Calculated properties

BaPt₄In₆ [P6̄m2], neutral In monovacancy (11-fold site), 33-atom cell by PBEsol => density of states within about 0.4 eV of the Fermi energy 0.388 states/eV per atom
monoclinic arsenic tritelluride by r²SCAN+rVV10 => a 14.63 angstrom, lattice constant b 4.027 angstrom, lattice parameter c 9.980 angstrom, β (conventional cell) 94.84 deg [experiment: a = 14.4 Å (300 K, on the paper's own axes)]
CaTiSb2 [R-3m], Ga substituting for Ti, 1 in 7 by PBEsol => substitution energy E_sub 1.65 eV
Pd₇BiAs₂ [Fmmm], neutral Pd monovacancy (12-fold site), 30-atom cell by r2SCAN => average outward relaxation of the first-neighbor shell around the defect -0.021 angstrom, largest displacement of a host atom 0.087 angstrom
IrAg₂CuAl₄ [P3m1], Au substitutional on Ir, 1 in 4 by rev-vdW-DF2 (remark: doubtful: it includes the strain energy of another functional's geometry) => substitution energy E_sub 0.87 eV
Cs₃Au₂I [P4/mmm], Zn substitutional on Au, 25% Zn by HSE06 (remark: doubtful: a missing or small moment may come from starting with too little spin, or none) => computed maximum gap around the Fermi energy 1.379 eV, net μ_spin per cell 0.000 μB, largest single-site spin moment (m_max) 0.000 μB
RbFeS2O8 [P-3], neutral Fe-on-S antisite, 36-atom cell by PBEsol (remark: not the ground state) => net μ_spin per cell 17 μB, largest single-site spin moment (m_max) 3.835 μB
Ca₂PdCuP₂ [Amm2] by PBEsol (remark: doubtful) => density of states within about 0.4 eV of the Fermi energy 0.267 states/eV per atom